Calculated properties

- Fe2Co3Al (space group P-3m1): DFT-r2SCAN maximum atomic magnetic moment μ_max 3.00 μ_B, saturation magnetic polarisation Js 1.71 T, abs(P(EF)) 100 %, E(lowest non-FM order) − E(FM) 141 meV per magnetic atom
- Hf2AsTe2(0001) surface (space group R-3m, No. 166): RPBE adsorption energy of atomic hydrogen at the GGA-RPBE level 1.12 eV, DFT-RPBE OH adsorption energy 1.87 eV, ΔE_H* − ΔE_OH* from RPBE -0.75 eV